hydrogen interstitial (H_i) in a-In-Sn-Zn-O with In:Sn:Zn = 4:1:1
functional: HISS + transition-state theory with r2SCAN prefactors
remark: a learned potential made the glass; the activation energy is too high, to judge by measurements on In-Ga-Zn oxides
σ(Ea) of the defect diffusivity across samples, q = +1, T = 100–400 °C: 0.24 eV

the reaction RhCl(CO)2* → Rh(CO)2* + Cl* on Rh(111) precovered with 6.0 CH3 per nm², 1.01 nm² cell
functional: harmonic transition-state theory on optB88-vdW//rev-vdW-DF2
remark: the same calculation in rev-vdW-DF2 missed its lab check on clean surfaces' barriers; the layer rearranges into a higher form than its reference, and a lower one may exist; the search may have missed a lower arrangement of the layer; any barrier to entering the layer is left out; may be too fast, as any rise to the separated fragments isn't counted
common logarithm of the reaction probability per surface collision from the gas phase at 300 °C, layer blocking not included: 0.0

hydrogen interstitial close to the amorphous La2O3/amorphous SiO2 interface, d = 4.0 Å from interface 1 (a-La2O3 side), La_1O_1 neighbour shell at q = +1, La_3 at q = -1, EF = EV of a-La2O3, H2 molecule reservoir
functional: DFT-HSE06
remark: one site in one model; the H stays a proton, with its electrons on the stack's own atoms; a charge may be bound only by the small cell; not checked against measurements
formation energy of the defect with charge q = 0: 0.77 eV

gaseous toluene
functional: binary-encounter-Bethe (BEB) theory on G0W0 levels//ωB97X-D3(BJ)
remark: not checked against measurements
total electron ionization cross section at 10 eV: 0.329 Å²
total electron ionization cross section at 12 eV: 1.04 Å²
total electron ionization cross section at 15 eV: 2.81 Å²
total electron ionization cross section at 20 eV: 6.57 Å²
total electron ionization cross section at 30 eV: 12.1 Å²
total electron ionization cross section at 50 eV: 16.5 Å²

(101) face of alpha-cristobalite SiO2 carrying 4.9 hydroxyls per square nanometre as single silanols, B atom (in a molecule with no bond to the surface; bonded to 3 N) of intact adsorbed B(NMe2)3, coverage 0.61 × 10¹⁴ cm⁻²
functional: r2SCAN ΔSCF on r2SCAN+rVV10 geometries
remark: its lab check passed, but had no case like this
EB(B 1s) (adsorbate-free surface E_vac = 0, calibrated to one experimental line): 196.15 eV

reaction AlH2(acac)* → AlH2* + acac* on Al/Cu-terminated θ-CuAl2(101), acac: acetylacetonate
functional: rev-vdW-DF2
remark: DFT didn't follow the whole path
Al-O bond length in the transition state (breaking bond): 1.95 angstrom
absolute value of the transition-state imaginary frequency, frozen slab: 121 cm-1
net Bader charge on the adsorbate in the activated complex: -0.74 e
zero-point energy correction to the forward activation energy: -0.04 eV

bare m-ZrO2(001) surface, surface Zr atom (bonded to 5 O, and to S of the adsorbate; 0.8 Å below the adsorbate-free surface's top heavy atom) beside reacted EtSH (split into C2H5S (on Zr) and H (on O)), coverage 0.93 × 10¹⁴ cm⁻²
functional: HSE06 ΔSCF on r2SCAN+rVV10 geometries
remark: its lab check passed, but had no case like this; the surface is metastable, as it has a lower form; other products may be lower; less sure for a transition metal in a compound
XPS chemical shift of Zr 3d5/2 from the substrate component: -0.23 eV

wurtzite aluminum nitride in P63mc, H(i)–Zr(Al) complex, charge 0, Cs symmetry, local vibrational mode: the 3rd highest of 3
functional: PBEsol at r2SCAN's lattice
harmonic vibrational wavenumber: 1240 cm-1

a-InGaZnO4 obtained at a quenching rate of 3 K ps⁻¹, O atom (bonded to 1 In, 1 Ga and 1 Zn; 2.75 Å from the defect) at an O vacancy holding one H (charge -1; as H on metal; the missing O was bonded to 1 In, 1 Ga and 1 Zn; nearest metals Ga at 1.6 Å, In at 1.9 Å, Zn at 1.9 Å, Ga at 3.2 Å and In at 3.5 Å)
functional: LAK on r2SCAN geometries
remark: such values missed their lab check; a learned potential made the glass; metals trap two of the electrons, and in HSE06 such forms are almost never as stable as charge +1; includes a lasting rearrangement of the glass
¹⁷O quadrupolar coupling constant C_Q: 4.26 MHz

scission of Al(CH3)2ClI* into Al(CH3)ClI* and CH3* on Al-terminated ZrAl3 (110) in the D0₂₃ (ZrAl3-type) structure
functional: r2SCAN+rVV10//rev-vdW-DF2
remark: this method puts whole depositions too far uphill
energy of reaction with all species adsorbed separately: -0.44 eV

zinc-blende GaAs in F-43m, As on Ga's site next to O on As's site, charge 0, spin 1/2, about C3v symmetry, nucleus: As with 3 As at 2.49 Å, part of the defect and with the most spin
functional: PBEsol on HSE06 geometries
remark: this charge is never the stable one; the cell is far too small for this state
CQ(⁷⁵As): -113 MHz
spin density integrated over the atom's Voronoi cell: 0.061 electrons

RuAl (ruthenium aluminide) in Pm-3m, (311) face, complementary Ru and Al terminations from cleaving a 0.45 Å interplanar gap, 16.2 Å slab, geometry optimized with 1×1 periodicity
functional: DFT-r2SCAN
remark: r2SCAN probably overstates the clean faces' magnetism
vacuum work function (on the side cut with Ru outermost): 4.4 eV
vacuum work function (on the side cut with Al outermost): 4.3 eV

hexagonal La2O3 in P-3m1, Si on La's site, charge 0, spin 1/2, about Cs symmetry, nucleus: Si with 4 O at 1.65 to 1.68 Å, part of the defect, 3.95 Å from the atom with the most spin
functional: PBEsol on HSE06 geometries
remark: this charge is never the stable one; probably depends on the cell's size
spin density integrated over the atom's Voronoi cell: 0.004 electrons

SiO2/4H-SiC structure with polar interfaces, added S atom (bonded to 1 H at 1.34 Å and 2 Si at 2.27 to 2.42 Å; 1.3 Å into the amorphous SiO2 from the interface at the Si face (0001) of 4H-SiC) at a Si dangling bond (backed by three C) with added SH (charge 0; 0.8 Å into the amorphous SiO2 from the interface at the Si face (0001) of 4H-SiC) in a stack
functional: HSE06 ΔSCF
remark: atoms' shifts narrowly missed their lab check; one small model of the interface
S 2p3/2 BE (vs. 4H-SiC VBM, calibrated to one measured line): 161.28 eV

pristine Ru(0001), band of the torsion of CH3 bonded to N (the lower in wavenumber of 2 such; 4 modes per cell) at the reacting site after the step Hf(NMe2)4 → Hf(NMe2)3* + NMe2*, cell area 1.0 nm²
functional: rev-vdW-DF2
remark: not checked against measurements; the product may have lower forms
surface-normal component of the infrared intensity per cell: 0.4 km/mol

a single Ga adatom on Ir(100)
functional: r2SCAN+rVV10
adatom–Ir bond length (shortest) at the lowest-barrier diffusion transition state: 2.46 angstrom
perpendicular height at the transition state for the most favourable hop, referenced to the clean surface's highest atom: 2.06 angstrom
Bader charge at the transition state for the most favourable hop: 0.51 e
size of the adatom's Hirshfeld spin moment at the activated state of the easiest hop: 0.00 μ_B

HfO2 in the polar orthorhombic Pca2_1 structure with N substituted on 3.12% and H on 3.12% of the anion sites, Hf32O60N2H2 cell at zero stress, coherent polarization reversal via the tetragonal structure
functional: DFT (LDA)
remark: not checked against measurements
ferroelectric switching energy barrier: 70.6 meV per formula unit
ΔE between final and initial polarization states, E_final − E_initial, with dopants kept on their original sites: 15.4 meV per formula unit
Ps = ΔP/2 along the c axis: 53.2 μC/cm²

amorphous In-Ga oxide (In:Ga = 2:1), O atom (neighbours Ga at 1.97 Å (which has 4 O), Ga at 2.10 Å (5 O), In at 2.12 Å (6 O), In at 2.23 Å (7 O); 1.89 Å from the defect) at an O vacancy (charge +2; the missing O was bonded to 2 In and 1 Ga; nearest metals Ga at 2.0 Å, In at 2.3 Å, In at 2.5 Å, Ga at 2.7 Å and In at 3.0 Å)
functional: DFT-r2SCAN
remark: not checked against measurements; a learned potential made the glass; without the cell's charged background, about 0.2 eV higher per unit of positive charge; with the core hole its sign may differ
initial-state O 1s core-level shift (CLS) from the mean O binding energy in the defect-free film: 0.74 eV
defect-induced initial-state shift in the O 1s binding energy of the same atom: 1.10 eV

hydroxylated m-HfO2(-111) with 2.3 terminal OH, 2.3 bridging OH and 2.3 H2O per nm², Al atom (in C4H10AlO; bonded to O and C, and to 2 O of the surface) of the adsorbed product of the step O-H* + AlMe2(OiPr) → O-AlMe(OiPr)* + CH4, coverage 0.76 × 10¹⁴ cm⁻²
functional: r2SCAN+rVV10
remark: the product may have lower forms
aluminum–oxygen bond length: 1.80 angstrom
aluminum–carbon bond length: 1.96 angstrom
shortest Al–O bond length to the surface: 1.79 angstrom
max. Al-O bond length (adsorbate-substrate): 1.82 angstrom
height h above the top non-H atom of the adsorbate-free slab: 0.7 angstrom

zinc blende Si0.5Ge0.5, O(i)–Ga(Si) complex, an ordered alloy, charge -1, atom: O with 1 Si at 1.61 Å and 1 Ge at 1.82 Å, part of the defect
functional: PBEsol ΔSCF on r2SCAN geometries
remark: such values missed their lab check; one k-point can split like atoms by about 0.3 eV
O 1s XPS chemical shift vs. interstitial O (q = 0): -0.35 eV

zb-ZnS(110) with 1 ML H2S (one per top Zn), a third of the H2S dissociated to SH + H, etch step *Zn + *SH + HI(g) → *Zn-I + H2S(g) (HI turning SH into H2S), 1.22 nm² surface cell
functional: r2SCAN+rVV10
d(Zn-I) in the product for the intended bond: 4.65 angstrom

anatase TiO2 in I41/amd, Y on Ti's site next to interstitial H, charge 0, C1 but nearly Cs symmetry, local vibrational mode: the highest of 2, mainly a stretch of O-H
functional: RPBE at r2SCAN's lattice
harmonic vibrational wavenumber: 3562 cm-1

WSi2 (tungsten disilicide) in I4/mmm, C11b, tension ∥ [111], all other σij = 0
functional: DFT-r2SCAN
remark: past the first instability in r2SCAN
volume change at 12.5% tensile strain: 8.8 %
volume change at 15% tensile strain: 10.4 %
volume change at 17.5% tensile strain: 12.1 %
volume change at 18.1% tensile strain: 12.5 %
volume change at 18.8% tensile strain: 12.9 %
volume change at 19.4% tensile strain: 13.4 %

4H-silicon carbide, C(i)–Mg(Si) complex, charge-state-specific ground-state geometry
functional: DFT-HSE06
remark: it may have changed its form; not checked against measurements
(0/-1) charge transition level above the VBM at -2% biaxial strain in the (001) plane: 2.102 eV